First-principles data

[DFT-r2SCAN] Al3Ru2 (space group I4/mmm), vacancy-assisted Sc migration, on the Ru sublattice, in a pair with one Ru vacancy (remark: a structure wasn't relaxed in its final electronic state): magnetic moment of Sc (in the lowest state) = 0 μB, relaxation volume (in the lowest state) = 8.6 Å³, shortest Sc-Al distance (in the lowest state) = 2.72 Å, shortest Sc-Ru distance (in the lowest state) = 3.06 Å